Simulation summary

Within transition-state theory on HSE06-D3(BJ)//r2SCAN+rVV10, the reaction OH* + OctSH → C8H17S* + H2O (OctSH = 1-octanethiol) on amorphous SiO2 with 4.1 OH per nm² (2.90 nm² cell, gas at 10 Pa) (remark: not checked against measurements; one patch of a glass that a learned potential made; the slab has a lower form) is found to have a Arrhenius activation energy of desorption of the gaseous product (250 °C) of 0.46 eV and a log10 of the rate constant of desorption of the gaseous product in s⁻¹ (250 °C) of 11.0. Within transition-state theory on HSE06-D3(BJ)//r2SCAN+rVV10, the reaction O-H* + HfI4 → O-HfI3* + HI at a full inhibitor layer of trimethoxy(propyl)silane (bound by Si(nPr)(OMe)3 + H* → SiC5H13O2* + CH4O; 2.5 per nm²) on amorphous HfO2 with 6.7 OH per nm² (1.19 nm² cell, gas at 10 Pa) (remark: not checked against measurements; one patch of a glass that a learned potential made; the separated products may be too high; with estimated vibrations) is found to have a Arrhenius activation energy of desorption of the gaseous product (250 °C) of 0.45 eV and a log10 of the rate constant of desorption of the gaseous product in s⁻¹ (250 °C) of 11.2. Within transition-state theory on ωB97M-V//r2SCAN+rVV10, the reaction Ru(tmm)(CO)3 → Ru(tmm)(CO)2* + CO (Ru(tmm)(CO)3 = tricarbonyl(trimethylenemethane)ruthenium) on amorphous Si3N4 with 4.3×10¹⁴ cm⁻² NH2 and 4.3×10¹⁴ cm⁻² NH (10 Pa gas pressure, 1.16 nm² cell) (remark: not checked against measurements; its edge-sharing tetrahedra may be unusually reactive; one patch of a glass that a learned potential made; the slab has a lower form) is found to have a Arrhenius activation energy of desorption of the gaseous product (250 °C) of 0.13 eV and a log10 of the rate constant of desorption of the gaseous product in s⁻¹ (250 °C) of 13.0. Within transition-state theory on rev-vdW-DF2//r2SCAN+rVV10, the reaction O-H* + Ta(NMe2)5 → O-Ta(NMe2)4* + HNMe2 (Ta(NMe2)5 = pentakis(dimethylamido)tantalum) on a-Al2O3 with an OH site density of 7.2 sites/nm² (10 Pa gas pressure, 1.11 nm² cell) (remark: not checked against measurements; one patch of a glass that a learned potential made; other bonds change too; the slab has a lower form) is found to have a Arrhenius activation energy of desorption of the gaseous product (250 °C) of 0.66 eV and a log10 of the rate constant of desorption of the gaseous product in s⁻¹ (250 °C) of 11.9. Within transition-state theory on rev-vdW-DF2//r2SCAN+rVV10, the reaction Ru(tmm)(CO)3 → Ru(tmm)(CO)2* + CO (Ru(tmm)(CO)3 = tricarbonyl(trimethylenemethane)ruthenium) at a full inhibitor layer of acetic acid (bound by AcOH + OH* → C2H3O2* + H2O; 3.4 per nm²) on amorphous WO3 slab with a surface OH density of 4.1 per nm², modeling the native oxide on tungsten (10 Pa gas pressure, 1.46 nm² cell) (remark: not checked against measurements; one patch of a glass that a learned potential made; with estimated vibrations) is found to have a Arrhenius activation energy of desorption of the gaseous product (250 °C) of 0.25 eV and a log10 of the rate constant of desorption of the gaseous product in s⁻¹ (250 °C) of 11.6. Within transition-state theory on r2SCAN+rVV10, the reaction C5H7O2* + H* → Hacac at a full inhibitor layer of acetylacetone (enol) (bound by Hacac + OH* → C5H7O2* + H2O; 2.0 per nm²) on a-TiO2 with an OH site density of 4.1 sites/nm² (1.46 nm² periodic slab model) (remark: this method missed its lab check on layers' densities and losses; one patch of a glass that a learned potential made) is found to have a Arrhenius activation energy of desorption of the gaseous product (250 °C) of 1.44 eV, a log10 of the prefactor of desorption of the gaseous product in s⁻¹ (250 °C) of 18.1 and a log10 of the rate constant of desorption of the gaseous product in s⁻¹ (250 °C) of 4.2. Within transition-state theory on HSE06-D3(BJ)//r2SCAN+rVV10, the reaction [C2H5O]* + MoCl5 → Cl* + [C2H5O]MoCl4 at a full inhibitor layer of ethanol (bound by EtOH + OH* → C2H5O* + H2O; 4.7 per nm²), less one molecule per cell, on a-Ta2O5 with an OH site density of 4.7 sites/nm² (10 Pa gas pressure, 1.27 nm² cell) (remark: not checked against measurements; in the adsorbed product the ligand only bridges to the surface; one patch of a glass that a learned potential made; the separated products may be too high; the slab has a lower form; with estimated vibrations) is found to have a Arrhenius activation energy of desorption of the gaseous product (400 °C) of 0.88 eV and a log10 of the rate constant of desorption of the gaseous product in s⁻¹ (400 °C) of 11.9. The reaction [C4H9S]* + HfCl4 → Cl* + [C4H9S]HfCl3 at a full inhibitor layer of butanethiol (bound by BuSH → C4H9S* + ½ H2; 5.6 per nm²), less one molecule per cell, on TiN (100), bare (10 Pa gas pressure, 1.78 nm² cell) was studied in transition-state theory on optB88-vdW//r2SCAN+rVV10 (remark: not checked against measurements; in the adsorbed product the ligand only bridges to the surface; other bonds change too; the reference layer relaxed to a lower form; the separated products may be too high; with estimated vibrations), where its Arrhenius activation energy of desorption of the gaseous product (250 °C) equals 1.01 eV and its log10 of the rate constant of desorption of the gaseous product in s⁻¹ (250 °C) equals 10.7.